Calculated properties

Formula; Symmetry; Functional; Calculated minimum vertical band gap [eV]
trigonal hafnium tin platinum sulfide (HfSnPtS6); No. 156; LC-ωPBE; 6.869
cubic barium palladium telluride (BaPdTe); No. 216; QSGW; 1.614